crystal  space group  functional  remark  CBM effective mass [m_0]
CsCuClBr  Cmcm, No. 63  AM05  -  0.32
K₂BeGeCl₆  R3, No. 146  r2SCAN meta-GGA  -  1.09
Cs₂Ag₂ThS₄  C2/m, No. 12  DFT (PBEsol)  -  0.63
RbYSeTe  R3m, No. 160  r2SCAN meta-GGA  -  0.53
BaCaLaNbO₆  I-4, No. 82  WC  doubtful  1.75
SrCa₂S₃  P-3m1, No. 164  DFT-LDA  -  0.39
YTaN2O  Pmc21  vdW-DF3-opt2  -  0.60
LiRhS2  P-3m1  WC  -  0.59